HSE06 hybrid DFT gives CuHg₂GaS₄ (I4̄2m) a ΔH_f of -0.47 eV atom⁻¹.
r2SCAN+rVV10 predicts that CaNiCo₂O₆ (Pnma) has a ΔH_f of -1.70 eV atom⁻¹.
r2SCAN+D4 gives rhombohedral boron nitride a ΔH_f of -1.40 eV atom⁻¹. Experiment gives BN (R3m) a formation enthalpy of -247.6 kJ/mol (r-BN (rhombohedral), 298 K, derived from measured w-BN to r-BN transformation enthalpy, transformation enthalpy calorimetry).
r2SCAN meta-GGA gives Bi2Nb8O7 (I4/mmm) a ΔH_f of -1.76 eV atom⁻¹.
r2SCAN+rVV10 predicts that tin(II) telluride (Pnma) has a ΔH_f of -0.28 eV atom⁻¹. When SnTe (Fm-3m) is measured, the formation enthalpy is -60.67 kJ/mol.
r2SCAN+rVV10 predicts that Ge3Se2 (P-3m1) has a ΔH_f of -0.08 eV atom⁻¹.
r2SCAN+U gives Mn₃TiO₈ (P1̄) a ΔH_f of -2.19 eV atom⁻¹.
r2SCAN meta-GGA gives Mg₂SnSiN₄ (I4̄2m) a ΔH_f of -0.86 eV atom⁻¹.
DFT (PBEsol) gives CuNb₃O₈ (P1) a ΔH_f of -2.40 eV atom⁻¹.
r2SCAN meta-GGA gives TmGaAs (Cmcm) (no spin) a ΔH_f of -1.06 eV atom⁻¹.
r2SCAN+U predicts that Ca₅CuO₆ (C2/m) has a ΔH_f of -2.81 eV atom⁻¹.
r2SCAN meta-GGA gives LiCrSb4O8 (P-4b2) a ΔH_f of -1.70 eV atom⁻¹.
r2SCAN meta-GGA predicts that TcNi (Pmma) has a ΔH_f of -0.03 eV atom⁻¹.
r2SCAN meta-GGA predicts that wurtzite-derived Mg2SbN3 (Cmc21) has a ΔH_f of -0.53 eV atom⁻¹.
r2SCAN+rVV10 gives Ca₃SnTe₄ (Pm3̄m) a ΔH_f of -1.51 eV atom⁻¹.
r2SCAN+rVV10 gives Ag₂HgGeS₄ (I4̄) a ΔH_f of -0.28 eV atom⁻¹.
r2SCAN meta-GGA predicts that elemental mercury (Immm) has a ΔH_f of 0.00 eV atom⁻¹.
r2SCAN+rVV10 gives Mn₂MoGe (I4/mmm) a ΔH_f of -0.07 eV atom⁻¹.
r2SCAN+rVV10 predicts that SrSi₂O₅ (Pnma) has a ΔH_f of -3.19 eV atom⁻¹.
r2SCAN meta-GGA gives Ca₂Mg₃In (R3̄m) a ΔH_f of -0.27 eV atom⁻¹.
r2SCAN meta-GGA gives FrH (P63/mmc) a ΔH_f of -0.15 eV atom⁻¹.
r2SCAN+rVV10 predicts that RbPrSe4 (I4/mcm) has a ΔH_f of -1.38 eV atom⁻¹.
r2SCAN meta-GGA predicts that LiBa₃GaP₂H₂S (Pmm2) has a ΔH_f of -1.12 eV atom⁻¹.
rev-vdW-DF2 gives 2H-WS2 (P63/mmc) a ΔH_f of -0.89 eV atom⁻¹. Experiment gives it a formation enthalpy of -62 kcal/mol (298 K).